Calculated properties

[GFN1-xTB (tight binding)] Ti3NbN4 (space group Pm-3m): average volume per atom = 9 Å^3/atom
[DFT-PBEsol] TiZrVC2 (space group #160): average volume per atom = 12 Å^3/atom